First-principles data

## Pt in place of one Co atom 4.0 Å below the ferromagnetic Co(0001) surface
BEEF-vdW on rescaled rev-vdW-DF2 geometries results
remark: the same calculation in rev-vdW-DF2 missed its lab check on pure metals
Pt-for-Co substitutional energy E_subst (reference states: pure solid Pt, pure ferromagnetic solid Co): -0.08 eV

## Ga substituting for one Ta atom at a depth of 4.6 Å in Ta(110)
RPBE on rescaled rev-vdW-DF2 geometries results
remark: the same calculation in rev-vdW-DF2 missed its lab check on pure metals
Ga-on-Ta defect formation energy E_f (chemical potentials: gas-phase GaH3 − 3/2 H2 for Ga, elemental solid for Ta): -1.38 eV

## N in place of one Co atom 0.9 Å below the Co/Si-terminated CoSi(100) surface, N relaxes off the site
RPBE on rescaled rev-vdW-DF2 geometries results
remark: the same calculation in rev-vdW-DF2 missed its lab check on pure metals; the clean slab may be magnetic; metastable, as the impurity lies over 1 eV lower away from the site
E_sub (N from NH3(g) − 3/2 H2(g), Co to FM bulk Co): 3.35 eV

## Na atom occupying an Ta site in amorphous Ta50C25N25, site average
RPBE on r2SCAN geometries results
remark: not checked against measurements; a learned potential made the glass
formation energy of the substitutional atom, bulk Na and Ta references: 2.34 eV

## substitutional Ni on one Si site 0.4 Å below the Si-terminated TaSi2(10-12) surface
rev-vdW-DF2 results
remark: this method missed its lab check on pure metals
substitutional formation energy referenced to ferromagnetic solid Ni and to solid Si: 1.18 eV
E_segr from a like site at 4.2 Å depth to this site (negative if exothermic): 0.17 eV

## W in place of one Ti atom 1.1 Å below the Si/Ti-terminated Ti5Si3(0001) surface
rev-vdW-DF2 results
remark: this method missed its lab check on pure metals
energy to replace one titanium atom with tungsten using the elemental solids as reservoirs: 0.62 eV

## F in place of one N atom 4.3 Å below the TiN(100) surface
r2SCAN+rVV10 on rescaled rev-vdW-DF2 geometries results
remark: the same calculation in rev-vdW-DF2 missed its lab check on pure metals
substitution energy (F taken from gaseous HF minus ½ H2, N returned to gaseous NH3 minus 3/2 H2): 1.73 eV

## B in place of one Ta atom 1.3 Å below the Al-terminated Al3Ta(110) surface, B relaxes off the site
RPBE on rescaled rev-vdW-DF2 geometries results
remark: the same calculation in rev-vdW-DF2 missed its lab check on pure metals
B-on-Ta defect formation energy E_f (chemical potentials: gas-phase BH3 − 3/2 H2 for B, elemental solid for Ta): 2.33 eV
E_segr from a like site at 4.0 Å depth to this site (negative if exothermic): 0.03 eV

## one F atom filling a single Ir vacancy 2.3 Å beneath the Al/Ir-terminated (110) facet of IrAl, F displaced from the lattice site after relaxation
rev-vdW-DF2 results
remark: this method missed its lab check on pure metals
F_Ir defect formation energy with chemical potentials fixed by gas-phase HF minus ½ H2 for F and the elemental solid for Ir: 2.13 eV
E_segr from a like site at 4.4 Å depth to this site (negative if exothermic): -0.52 eV

## ruthenium incorporated at one lattice site of the aluminum plane that terminates the (001) surface of theta-phase CuAl2, Ru displaced from the lattice site after relaxation
BEEF-vdW on rescaled rev-vdW-DF2 geometries results
remark: the same calculation in rev-vdW-DF2 missed its lab check on pure metals; run without spin, though it may be magnetic
energy to replace one aluminum atom with ruthenium using the elemental solids as reservoirs: -0.14 eV
E_segr from a like site at 4.7 Å depth to this site (negative if exothermic): 0.09 eV

## Si substituting for one Pt atom at a depth of 4.6 Å in Pt(111)
rev-vdW-DF2 results
remark: this method missed its lab check on pure metals
energy to replace one platinum atom with silicon using the elemental solids as reservoirs: -1.33 eV

## Hf substituting for one Ru atom at a depth of 2.1 Å in Ru(0001)
BEEF-vdW on rescaled rev-vdW-DF2 geometries results
remark: the same calculation in rev-vdW-DF2 missed its lab check on pure metals
energy to replace one ruthenium atom with hafnium using the elemental solids as reservoirs: -1.09 eV
E_segr from a like site at 4.2 Å depth to this site (negative if exothermic): -0.48 eV

## Ta in place of one Cu atom 1.8 Å below the Cu(100) surface
r2SCAN+rVV10 on rescaled rev-vdW-DF2 geometries results
remark: the same calculation in rev-vdW-DF2 missed its lab check on pure metals
energy to replace one copper atom with tantalum using the elemental solids as reservoirs: 1.13 eV
E_segr from a like site at 5.4 Å depth to this site (negative if exothermic): -0.09 eV

## Li atom occupying an Ta site in amorphous Ta4N5, site average
RPBE on r2SCAN geometries results
remark: not checked against measurements; a learned potential made the glass
formation energy of the substitutional atom, bulk Li and Ta references: -0.17 eV

## Mo in place of one Si atom 4.5 Å below the Si-terminated IrSi(011) surface, axes b < a < c
r2SCAN+rVV10 on rescaled rev-vdW-DF2 geometries results
remark: the same calculation in rev-vdW-DF2 missed its lab check on pure metals; a whole plane shifted sideways, so it may depend on the slab's size
energy to replace one silicon atom with molybdenum using the elemental solids as reservoirs: 2.26 eV

## Mo atom occupying an Ti site in amorphous TiN, site average
PBEsol on r2SCAN geometries results
remark: not checked against measurements; a learned potential made the glass
formation energy of the substitutional atom, bulk Mo and Ti references: 2.28 eV

## O_Si in MoSi2(112) (tetragonal phase, Si termination, depth 4.4 Å), O displaced from the lattice site after relaxation
BEEF-vdW on rescaled rev-vdW-DF2 geometries results
remark: the same calculation in rev-vdW-DF2 missed its lab check on pure metals
substitution energy of O for Si (O referenced to gas-phase H2O minus H2, Si to solid Si): 3.66 eV

## Si-terminated NbSi2(10-12) with one Nb atom 3.3 Å below the surface replaced by Ge
rev-vdW-DF2 results
remark: this method missed its lab check on pure metals; metastable, as a structure with a displaced host atom lies lower
energy to replace one niobium atom with germanium using the elemental solids as reservoirs: 3.90 eV
E_segr from a like site at 4.1 Å depth to this site (negative if exothermic): -0.38 eV

## Si_Ta in ε-TaN(10-11) (N termination, site depth 3.3 Å)
rev-vdW-DF2 results
remark: this method missed its lab check on pure metals
energy to replace one tantalum atom with silicon using the elemental solids as reservoirs: 2.60 eV

## Ge in place of one Si atom 4.5 Å below the Si-terminated CoSi2(111) surface
BEEF-vdW on rescaled rev-vdW-DF2 geometries results
remark: the same calculation in rev-vdW-DF2 missed its lab check on pure metals; the thin clean slab is slightly more stable with its upper planes slid
energy to replace one silicon atom with germanium using the elemental solids as reservoirs: 0.75 eV
E_segr from a like site at 6.1 Å depth to this site (negative if exothermic): 0.00 eV

## B in place of one Mo atom 3.0 Å below the Mo(100) surface
rev-vdW-DF2 results
remark: this method missed its lab check on pure metals
B-on-Mo defect formation energy E_f (chemical potentials: gas-phase BH3 − 3/2 H2 for B, elemental solid for Mo): 0.58 eV
E_segr from a like site at 4.6 Å depth to this site (negative if exothermic): -0.63 eV

## one Si atom filling a single Ru vacancy 2.1 Å beneath the Al/Ru-terminated (110) facet of RuAl
BEEF-vdW on rescaled rev-vdW-DF2 geometries results
remark: the same calculation in rev-vdW-DF2 missed its lab check on pure metals
energy to replace one ruthenium atom with silicon using the elemental solids as reservoirs: 0.16 eV
E_segr from a like site at 4.2 Å depth to this site (negative if exothermic): -0.64 eV

## one N atom filling a single Ni vacancy 3.3 Å beneath the Ni/Si-terminated (010) facet of NiSi, cell edges b₀ < a₀ < c₀, N sits off the site in the optimized structure
RPBE on rescaled rev-vdW-DF2 geometries results
remark: the same calculation in rev-vdW-DF2 missed its lab check on pure metals
E_sub (N from NH3(g) − 3/2 H2(g), Ni to FM bulk Ni): 2.95 eV
E_segr from a like site at 5.0 Å depth to this site (negative if exothermic): -0.28 eV

## stepped Ir(211) with one Ir atom at a depth of 4.6 Å replaced by C, C displaced from the lattice site after relaxation
BEEF-vdW on rescaled rev-vdW-DF2 geometries results
remark: the same calculation in rev-vdW-DF2 missed its lab check on pure metals
substitution energy of C for Ir (C referenced to gas-phase CH4 minus 2 H2, Ir to solid Ir): 4.25 eV